Task: estimate the HSE result for CuAu-ordered CuInS2 in P-4m2 (+0.8% biaxial strain in the (001) plane).
Answer: strong-absorption edge at α = 10 × 10⁴ cm⁻¹ 2.841 eV, spectral reflectance at 589 nm 20.10 %, real refractive index (589 nm) 2.611, imaginary refractive index (589 nm) 0.178, real refractive index (193 nm) 2.410 and imaginary refractive index (193 nm) 1.435
In the lab, unstrained CuInS2 (chalcopyrite, I-42d) shows a refractive index of 2.6.

Q: What does r²SCAN give for CoIr5Ta2 in Amm2 (+0.5% equibiaxial strain in (001))?
A: The longest center-to-vertex distance in the Co coordination polyhedron is 2.801 Å and the strain perpendicular to the (001) plane is -0.338 %.

Q: What does MACE-MPA-0 (machine-learned potential) give for HfTiFe3Sb2 in Cm (Cm order)?
A: The heat of formation is -0.33 eV/atom.

Task: estimate the GGA-PBEsol result for HgMg5S4Te2 in P3m1.
Answer: heat of formation -0.97 eV/atom

Task: estimate the MACE-MPA-0 (machine-learned potential) result for SrGaTaSe5 in C2/c (remark: without LO-TO splitting).
Answer: highest-frequency Γ mode without LO–TO splitting 246 cm^-1

Task: estimate the N12 result for AlAs3Ga3Sb in R3m (-2.4% equibiaxial strain in (0001)).
Answer: volume 23.1 Å^3/atom

Q: What does HSE give for AlO3Sb in R3m?
A: The volume is 11.4 Å^3/atom.

Task: estimate the PET-OMat-S (machine-learned potential) result for MgGe2 in R-3m.
Answer: bulk elastic modulus 48 GPa

Q: What does r2SCAN+D3(BJ) give for C4H10N2O4 in Pccn (-2% biaxial strain in the (010) plane) (remark: doubtful)?
A: The hole conductivity effective mass (directional harmonic mean) is 6.111 m0.

Q: What does GGA-PBEsol give for ZrCo7 in P-6m2?
A: The near-Fermi-level density of states (DOS, window half-width ≈ 0.2 eV) is 1.104 states/eV per atom, the spin polarisation of the electronic states near the Fermi level is -58.38 %, the G_VRH is 70.24 GPa, the Hill-averaged Young's modulus is 189.2 GPa, the C11 is 283.0 GPa and the C12 is 185.4 GPa.

Task: estimate the rVV10 result for C6H8O2 in C2/c (at 2 GPa).
Answer: calculated E_g (direct) 2.456 eV

Q: What does r2SCAN-L give for Ge4SSe2Te in R3m?
A: The hole conductivity effective mass (directional harmonic mean) is 0.475 m0.